Simulation summary

V_O+H near the a-Al2O3/SnO(001) interface, z = 1.1 Å into amorphous Al2O3, with z = 0 at interface 1
functional: HSE06+D3(BJ)
remark: one site in one model; a nearby site is lower; a lower state of another sort isn't counted; not checked against measurements
H passivation (binding) energy vs. interstitial H at 4.9 Å depth in amorphous Al2O3, E_F − E_V = 0 in SnO, positive if bound: 0.49 eV
binding energy of H relative to an interstitial H 4.9 Å into the amorphous Al2O3, E_F at the SnO midgap (positive = bound): 0.49 eV
E_B for H relative to H_i 4.9 Å into a-Al2O3 (E_F at SnO CBM, E_B > 0 bound): 0.49 eV